DFT results

amorphous InGaZnO4 of low density (5.53 g/cm³), Ga atom (bonded to 4 O; 3.50 Å from the defect) at interstitial H (charge -1; as a hydroxyl; nearest metals Zn at 2.3 Å, In at 2.5 Å, In at 2.6 Å, In at 3.0 Å and Ga at 3.5 Å) | r²SCAN (remark: not checked against measurements; a learned potential made the glass; metals trap two of the electrons, and in HSE06 such forms are almost never as stable as charge +1; includes a lasting rearrangement of the glass; without the cell's charged background, about 0.2 eV higher per unit of positive charge; with the core hole its sign may differ) | initial-state Ga 1s core-level binding energy shift relative to the Ga average in the defect-free film -0.53 eV | initial-state contribution to the Ga 1s binding energy shift, referenced to the same atom with no defect present -0.16 eV
initially clean amorphous HfO<sub>2</sub> with 2.5 O atoms per nm² each replaced by 2 Cl, reaction O(surface) + 2 HCl(g) → 2 Cl(surface) + H2O(g), A = 1.20 nm² per surface cell | RPBE//r2SCAN+rVV10 (remark: not checked against measurements; a rebuilt layer, which a real surface needn't reach; one patch of a glass that a learned potential made) | average reaction energy from zero to this coverage -1.33 eV | interval-averaged reaction energy (coverage from 0.8/nm² to the current coverage) -1.07 eV
amorphous SiO<sub>2</sub> surface bearing 4.1 OH groups per nm², reaction O-[C8H11O2Si]* + MoO2Cl2 → O-MoOCl2(O[C8H11O2Si])* at a full inhibitor layer of trimethoxy(phenyl)silane (bound by SiPh(OMe)3 + H* → SiC8H11O2* + CH4O; 2.1 per nm²), 1.45 nm² supercell, gas pressure 10 Pa | transition-state theory on HSE06-D3(BJ)//r2SCAN+rVV10 (remark: not checked against measurements; one patch of a glass that a learned potential made; the slab has a lower form; with estimated vibrations) | lg(k/s⁻¹) for the reaction starting from the adsorbed state, 400 °C 2.2
beta-Si3N4 (P63/m), C on N's site next to interstitial O, charge 0, spin 1/2, on the N site with 3 Si at a mean 1.74 Å, about Cs symmetry, nucleus: N with 3 Si at 1.73 to 1.75 Å, 3.38 Å from the atom with the most spin, mean of 2 alike | r2SCAN on HSE06 geometries | C<sub>Q</sub>(¹⁴N) -2.32 MHz | atomic spin population (Voronoi partitioning) 0.019 electrons
B4 zinc(II) oxide, N in an interstitial position, charge +2, spin 1/2, about Cs symmetry, nucleus: O with 1 N at 1.33 Å and 3 Zn at 2.15 to 2.20 Å, 1.33 Å from the atom with the most spin | r2SCAN on HSE06 geometries (remark: this charge is never the stable one; in a test radical the isotropic part was over 25% off the all-electron value) | isotropic part of the ¹⁷O hyperfine tensor -30.0 MHz | anisotropic ¹⁷O hyperfine coupling constant b (A∥ = a + 2b) -30.3 MHz
acetic acid adsorbed on Si(100)-(2×1), with one OH and one H on each dimer, and every OH on the same side of the row, not dissociated, surface concentration 0.85E14 cm-2 | RPA@PBEsol//r2SCAN+rVV10 (remark: not checked against measurements; at best metastable, as a reacted form is lower in r2SCAN+rVV10) | adsorption energy E<sub>ads</sub> (negative = exothermic) -0.62 eV
CH<sub>3</sub>NC(C)O(ads) → CH<sub>3</sub>NCO(ads) + C(ads) on Ru(10-11) | harmonic transition-state theory on r2SCAN+rVV10//rev-vdW-DF2 (remark: the same calculation in rev-vdW-DF2 missed its lab check on barriers) | log10 k<sub>fwd</sub> (s⁻¹) at 200 °C 6.8 | log10 k<sub>fwd</sub> (s⁻¹) at 300 °C 7.9 | log10 k<sub>fwd</sub> (s⁻¹) at 400 °C 8.7 | log10 of the reverse rate constant in s⁻¹ at 300 °C, per site at unit coverages 0.7
Si dangling-bond trap with three C back-bonds near the nitridated SiO<sub>2</sub>/4H-SiC interface on the polar faces, 0.7 Å into the 4H-SiC from interface 1, the Si face, (0001), of 4H-SiC against nitrided SiO2, total charge +1, reaction: Si-H + H in a bond of the channel → bare Si + H2 | HISS (remark: one path at one site in one model; the bonds that change differ from those named; the same calculation in HSE06 missed its lab check) | energy of the initial state relative to the neutral dangling bond alone, H2 in the gas and a hole at the valence edge of 4H-SiC -1.56 eV | energy of the transition state relative to the neutral dangling bond alone, H2 in the gas and a hole at the valence edge of 4H-SiC -0.82 eV | energy of the final state relative to the neutral dangling bond alone, H2 in the gas and a hole at the valence edge of 4H-SiC -1.99 eV